Computed values

the Ge/Si0.875Sn0.125 heterojunction (substrate: Si0.1875Ge0.8125(110)) was studied in HSE06+SOC, where its conduction band offset of Si0.875Sn0.125 with respect to Ge equals -0.304 eV, its valence band offset of Ge with respect to Si0.875Sn0.125 equals 0.484 eV, its computed band gap of Ge equals 0.662 eV and its computed band gap of Si0.875Sn0.125 equals 0.842 eV.
Within HSE06+SOC, the Al0.125Ga0.875As0.875Sb0.125/GaAs0.6875Sb0.3125 heterojunction (substrate: GaAs(001)) is found to have a conduction band offset of GaAs0.6875Sb0.3125 with respect to Al0.125Ga0.875As0.875Sb0.125 of -0.0184 eV, a valence band offset of Al0.125Ga0.875As0.875Sb0.125 with respect to GaAs0.6875Sb0.3125 of -0.325 eV, a computed band gap of Al0.125Ga0.875As0.875Sb0.125 of 1.25 eV and a computed band gap of GaAs0.6875Sb0.3125 of 0.909 eV.
Within HSE06+SOC, the In0.125Al0.8125Ga0.0625As0.6875P0.3125/Al0.5625Ga0.4375As heterojunction (substrate: GaP0.875Sb0.125(110)) is found to have a conduction band offset of Al0.5625Ga0.4375As with respect to In0.125Al0.8125Ga0.0625As0.6875P0.3125 of 0.185 eV, a valence band offset of In0.125Al0.8125Ga0.0625As0.6875P0.3125 with respect to Al0.5625Ga0.4375As of -0.257 eV, a computed band gap of In0.125Al0.8125Ga0.0625As0.6875P0.3125 of 1.64 eV and a computed band gap of Al0.5625Ga0.4375As of 1.56 eV.
Within HSE06+SOC, the Ge/Si0.125Ge0.84375Sn0.03125 heterojunction (substrate: Ge(001)) is found to have a conduction band offset of Si0.125Ge0.84375Sn0.03125 with respect to Ge of 0.0169 eV, a valence band offset of Ge with respect to Si0.125Ge0.84375Sn0.03125 of 0.0507 eV, a computed band gap of Ge of 0.716 eV and a computed band gap of Si0.125Ge0.84375Sn0.03125 of 0.783 eV.
the Zn0.3125Cd0.6875Te/Zn0.1875Cd0.5Mg0.3125Te heterojunction (substrate: Zn0.375Cd0.625Te(001)) was studied in HSE06+SOC, where its conduction band offset of Zn0.1875Cd0.5Mg0.3125Te with respect to Zn0.3125Cd0.6875Te equals 0.199 eV, its valence band offset of Zn0.3125Cd0.6875Te with respect to Zn0.1875Cd0.5Mg0.3125Te equals 0.227 eV, its computed band gap of Zn0.3125Cd0.6875Te equals 1.40 eV and its computed band gap of Zn0.1875Cd0.5Mg0.3125Te equals 1.83 eV.
the KNbO3/BaTiO3 heterojunction (substrate: K0.5Na0.5TaO3(001)) was studied in a dielectric-dependent hybrid+SOC (remark: this method failed a lab check: barrier for electrons), where its conduction band offset of BaTiO3 with respect to KNbO3 equals 0.496 eV.
Within HSE06+SOC, InAs0.6875P0.3125/In0.6875Ga0.3125P0.6875Sb0.3125 on InAs(001) is found to have a conduction band offset of In0.6875Ga0.3125P0.6875Sb0.3125 with respect to InAs0.6875P0.3125 of 0.334 eV, a valence band offset of InAs0.6875P0.3125 with respect to In0.6875Ga0.3125P0.6875Sb0.3125 of -0.268 eV, a computed band gap of InAs0.6875P0.3125 of 0.511 eV and a computed band gap of In0.6875Ga0.3125P0.6875Sb0.3125 of 0.577 eV.
Within HSE06+SOC, Zn0.5625Cd0.4375Se/Zn0.8125Mg0.1875S0.5Se0.375Te0.125 on Zn0.75Cd0.25Se(001) is found to have a conduction band offset of Zn0.8125Mg0.1875S0.5Se0.375Te0.125 with respect to Zn0.5625Cd0.4375Se of 0.525 eV, a valence band offset of Zn0.5625Cd0.4375Se with respect to Zn0.8125Mg0.1875S0.5Se0.375Te0.125 of 0.162 eV, a computed band gap of Zn0.5625Cd0.4375Se of 1.79 eV and a computed band gap of Zn0.8125Mg0.1875S0.5Se0.375Te0.125 of 2.47 eV.
the In0.5Ga0.5P/In0.3125Al0.3125Ga0.375P heterojunction (substrate: GaAs(001)) was studied in HSE06+SOC, where its conduction band offset of In0.3125Al0.3125Ga0.375P with respect to In0.5Ga0.5P equals 0.000830 eV, its valence band offset of In0.5Ga0.5P with respect to In0.3125Al0.3125Ga0.375P equals 0.104 eV, its computed band gap of In0.5Ga0.5P equals 1.94 eV and its computed band gap of In0.3125Al0.3125Ga0.375P equals 2.04 eV.
Within a dielectric-dependent hybrid+SOC, the β-AlGaO3/β-Al0.25In0.25Ga1.5O3 heterojunction (substrate: β-Ga2O3(010)) is found to have a conduction band offset of β-Al0.25In0.25Ga1.5O3 with respect to β-AlGaO3 of -1.10 eV, a computed band gap of β-AlGaO3 of 6.12 eV and a computed band gap of β-Al0.25In0.25Ga1.5O3 of 5.02 eV.
the In0.0625Ga0.9375Sb/In0.1875Al0.0625Ga0.75Sb heterojunction (substrate: GaSb(001)) was studied in HSE06+SOC, where its conduction band offset of In0.1875Al0.0625Ga0.75Sb with respect to In0.0625Ga0.9375Sb equals 0.0325 eV, its valence band offset of In0.0625Ga0.9375Sb with respect to In0.1875Al0.0625Ga0.75Sb equals -0.0175 eV, its computed band gap of In0.0625Ga0.9375Sb equals 0.499 eV and its computed band gap of In0.1875Al0.0625Ga0.75Sb equals 0.514 eV.
Within HSE06+SOC, the Al0.0625Ga0.9375Sb/AlSb heterojunction (substrate: GaSb(001)) is found to have a conduction band offset of AlSb with respect to Al0.0625Ga0.9375Sb of 0.398 eV, a valence band offset of Al0.0625Ga0.9375Sb with respect to AlSb of 0.418 eV, a computed band gap of Al0.0625Ga0.9375Sb of 0.640 eV and a computed band gap of AlSb of 1.46 eV.